{"formula": "monoclinic Rh₅Cu", "sg": "C2/m", "xc": "vdW-DF3-opt2", "density of states within about 0.2 eV of the Fermi level [states/eV per atom]": 1.602}
{"formula": "ZrPd2Sb", "sg": "P63/mmc", "case": "neutral Sb-on-Pd antisite, 32-atom cell, from the pure elements", "xc": "HSE06", "remark": "doubtful: it includes the strain energy of another functional's geometry", "formation energy [eV]": 2.3}
{"formula": "trigonal PtNi₃Si₅", "sg": "P3m1", "case": "neutral vacant Ni site (next to 1 Pt and 7 Si), 36 atoms per supercell, pure elements as reference", "xc": "MACE-MPA-0 (machine-learned potential)", "formation energy [eV]": 2.0}
{"formula": "trigonal SrCa₂O₃ (10-10)", "sg": "P-3m1", "case": "12.0 Å slab", "xc": "HSE06", "mean distance to the nearest neighbour [Å]": 2.281, "distance between the film's outermost nuclei [Å]": 10.52, "shortest distance between two atoms [Å]": 2.132}
{"formula": "Ag6Al", "sg": "R-3", "case": "neutral Ag vacancy, 28-atom cell, Al-rich", "xc": "LDA", "remark": "doubtful: it includes the strain energy of another functional's geometry", "formation energy [eV]": 1.1}
{"formula": "tetragonal CoPtNi₂Al₂", "sg": "P4mm", "case": "Zn-on-Co substitution, on 1 of 4 sublattice sites", "xc": "r2SCAN", "remark": "doubtful: the result may have an error that comes from the set-up or the analysis", "mean distance from the doped site to its 13 nearest neighbours [Å]": 2.711}
{"formula": "rhombohedral WPt₅ (10-10)", "sg": "R32", "case": "6.9 Å slab", "xc": "r2SCAN", "density of states within about 0.2 eV of the Fermi level [states/eV per atom]": 0.779}
{"formula": "tetragonal La₄AlInO", "sg": "I4mm", "xc": "SevenNet-0 (machine-learned potential)", "transverse speed of sound in a polycrystal [km/s]": 1.342, "elastic Debye temperature [K]": 146.0}